Calculations on CaAl2Si2-type BaCd₂As₂ (P-3m1) with HSE06 with spin-orbit coupling yield a difference between the direct and fundamental band gaps (HSE06+SOC) of 0.00 eV and a HSE06 energy gap without minus with spin-orbit interaction of 0.11 eV.